compound  symmetry  system  theory  remark  max. stable charge state q [e]  q_min (lowest stable charge state) [e]
IGZO  R3m, no. 160  iridium replacing zinc  DD-RSH-CAM  a further charge may be stable  3  0.00